Y2Rh3AuHg2 (Pmmm) / a learned potential, quasi-harmonic to first order, on a structure that the potential relaxed and DFT didn't / orientationally averaged coefficient of linear thermal expansion α at room temperature from a machine-learned interatomic potential 11.9 10⁻⁶/K / mean linear thermal expansion coefficient from 300 to 1000 K predicted by a machine-learning potential 12.2 10⁻⁶/K / mean Grüneisen constant at room temperature using a machine-learned force field 2.18 / MLIP-predicted isochoric thermal pressure coefficient at room temperature 4.86 MPa/K / linear thermal expansion coefficient along the a axis at room temperature from a machine-learning potential 13.5 10⁻⁶/K / linear thermal expansivity parallel to b at room temperature (machine-learned force field) 13.9 10⁻⁶/K
tetragonal Ni11Ir (P4/mmm, #123) / a learned potential, quasi-harmonic to first order, on a structure that the potential relaxed and DFT didn't / orientationally averaged coefficient of linear thermal expansion α at room temperature from a machine-learned interatomic potential 10.9 10⁻⁶/K / mean linear thermal expansion coefficient from 300 to 1000 K predicted by a machine-learning potential 11.5 10⁻⁶/K / mean Grüneisen constant at room temperature using a machine-learned force field 1.90 / MLIP-predicted isochoric thermal pressure coefficient at room temperature 6.59 MPa/K / linear thermal expansion coefficient along the a axis at room temperature from a machine-learning potential 12.1 10⁻⁶/K / linear thermal expansivity parallel to b at room temperature (machine-learned force field) 12.1 10⁻⁶/K
hexagonal MoTcP2 (P-6m2, #187) / a learned potential, quasi-harmonic to first order, on a structure that the potential relaxed and DFT didn't / orientationally averaged coefficient of linear thermal expansion α at room temperature from a machine-learned interatomic potential 5.5 10⁻⁶/K / mean linear thermal expansion coefficient from 300 to 1000 K predicted by a machine-learning potential 6.2 10⁻⁶/K / mean Grüneisen constant at room temperature using a machine-learned force field 1.50 / MLIP-predicted isochoric thermal pressure coefficient at room temperature 3.75 MPa/K / linear thermal expansion coefficient along the a axis at room temperature from a machine-learning potential 5.5 10⁻⁶/K / linear thermal expansivity parallel to b at room temperature (machine-learned force field) 5.5 10⁻⁶/K
monoclinic Zr4TaNbN6 (Pm, #6) / a learned potential, quasi-harmonic to first order, on a structure that the potential relaxed and DFT didn't / orientationally averaged coefficient of linear thermal expansion α at room temperature from a machine-learned interatomic potential 5.3 10⁻⁶/K / mean linear thermal expansion coefficient from 300 to 1000 K predicted by a machine-learning potential 6.4 10⁻⁶/K / mean Grüneisen constant at room temperature using a machine-learned force field 1.66 / MLIP-predicted isochoric thermal pressure coefficient at room temperature 4.54 MPa/K
Pd3Au5 (P-6m2) / a learned potential, quasi-harmonic to first order, on a structure that the potential relaxed and DFT didn't / orientationally averaged coefficient of linear thermal expansion α at room temperature from a machine-learned interatomic potential 11.9 10⁻⁶/K / mean linear thermal expansion coefficient from 300 to 1000 K predicted by a machine-learning potential 12.1 10⁻⁶/K / mean Grüneisen constant at room temperature using a machine-learned force field 2.58 / MLIP-predicted isochoric thermal pressure coefficient at room temperature 6.51 MPa/K / linear thermal expansion coefficient along the a axis at room temperature from a machine-learning potential 13.2 10⁻⁶/K / linear thermal expansivity parallel to b at room temperature (machine-learned force field) 13.2 10⁻⁶/K
monoclinic Lu2BeO4 (C2/m, #12) / a learned potential, quasi-harmonic to first order, on a structure that the potential relaxed and DFT didn't / orientationally averaged coefficient of linear thermal expansion α at room temperature from a machine-learned interatomic potential 11.6 10⁻⁶/K / mean linear thermal expansion coefficient from 300 to 1000 K predicted by a machine-learning potential 13.2 10⁻⁶/K / mean Grüneisen constant at room temperature using a machine-learned force field 2.21 / MLIP-predicted isochoric thermal pressure coefficient at room temperature 7.02 MPa/K
triclinic Al6TaV3O16 (P-1, #2) / a learned potential, quasi-harmonic to first order, on a structure that the potential relaxed and DFT didn't / orientationally averaged coefficient of linear thermal expansion α at room temperature from a machine-learned interatomic potential 5.3 10⁻⁶/K / mean linear thermal expansion coefficient from 300 to 1000 K predicted by a machine-learning potential 7.1 10⁻⁶/K / mean Grüneisen constant at room temperature using a machine-learned force field 1.24 / MLIP-predicted isochoric thermal pressure coefficient at room temperature 3.73 MPa/K
cubic CsK2As (Fm-3m, #225) / a learned potential, quasi-harmonic to first order, on a structure that the potential relaxed and DFT didn't / orientationally averaged coefficient of linear thermal expansion α at room temperature from a machine-learned interatomic potential 49.1 10⁻⁶/K / mean Grüneisen constant at room temperature using a machine-learned force field 1.99 / MLIP-predicted isochoric thermal pressure coefficient at room temperature 2.34 MPa/K / linear thermal expansion coefficient along the a axis at room temperature from a machine-learning potential 49.1 10⁻⁶/K / linear thermal expansivity parallel to b at room temperature (machine-learned force field) 49.1 10⁻⁶/K / linear thermal expansion coefficient α_c at room temperature calculated with a machine learning interatomic potential 49.1 10⁻⁶/K
orthorhombic Ag2ZnIn (Pmmn, #59) / a learned potential, quasi-harmonic to first order, on a structure that the potential relaxed and DFT didn't / orientationally averaged coefficient of linear thermal expansion α at room temperature from a machine-learned interatomic potential 22.8 10⁻⁶/K / mean Grüneisen constant at room temperature using a machine-learned force field 2.59 / MLIP-predicted isochoric thermal pressure coefficient at room temperature 6.01 MPa/K / linear thermal expansion coefficient along the a axis at room temperature from a machine-learning potential 26.5 10⁻⁶/K / linear thermal expansivity parallel to b at room temperature (machine-learned force field) 19.2 10⁻⁶/K / linear thermal expansion coefficient α_c at room temperature calculated with a machine learning interatomic potential 22.8 10⁻⁶/K